Calculated properties

We ran PBEsol on r²SCAN+rVV10 geometries on a free-standing (011) film of 8 cation layers cut from monoclinic (P21/c) ZrO2 (bare) (remark: not checked against measurements) and found that its surface energy (mean of both faces) is 1.49 J m⁻², its relative energy with the bulk monoclinic (P21/c) phase set to zero is 441.0 meV per cation and its magnitude of the vacuum-level step across the film is 0.00 eV.
We ran LDA on r²SCAN+rVV10 geometries on an unsupported (010) nanosheet comprising 6 cationic layers of orthorhombic Pca21-Hf₀.₅Zr₀.₅O₂ (polar axis c, Hf and Zr in alternate planes, with 3 H2O taken up on each face per 27 Å² cell) (remark: the same calculation in r2SCAN+rVV10 missed its lab check) and found that its surface energy (mean of both faces, relative to the crystal and free H2O at 0 K) is -0.97 J m⁻² and its mean H₂O uptake energy per molecule, relative to the adsorbate-free film (negative if downhill) is -1.654 eV.
When a free-standing (110) film of 6 cation layers cut from tetragonal (P42/nmc) HfO2 (indexed on a 3.6 × 3.6 × 5.2 Å cell, at +1.5% biaxial strain, bare, held to its symmetry) is calculated with HSE06 on r²SCAN+rVV10 geometries (remark: not checked against measurements; keeps its phase only while its symmetry is held), the surface energy (mean of both faces, relative to the equally strained crystal) is 1.97 J m⁻², the ΔE vs. unstrained bulk m-phase (P21/c) is 720.7 meV per cation and the magnitude of the vacuum-level step across the film is 0.00 eV.
When an unsupported (001) thin film of brookite-phase TiO₂ with 6 cation layers (indexed on a 9.2 × 5.4 × 5.1 Å cell, with 1 H2O taken up on each face per 50 Å² cell) is calculated with r²SCAN+rVV10 (remark: this method missed its lab check), the surface energy (mean of both faces, relative to the crystal and free H2O at 0 K) is 0.90 J m⁻² and the mean H₂O uptake energy per molecule, relative to the adsorbate-free film (negative if downhill) is -1.560 eV.